| Compound | Space group | Method | Result |
|---|---|---|---|
| AlYO₃ (aluminum yttrium oxide) | R3̄, no. 148 | r2SCAN | hole mass (harmonic mean over directions) 1.706 m_e |
| RhScAl₂S₆ (rhodium scandium aluminum sulfide) | R3̄, no. 148 | WC | hole mass (harmonic mean over directions) 1.431 m_e; energy of mixing from RhAl3S6 and RhSc3S6 in the R-3 structure 26.49 meV/atom |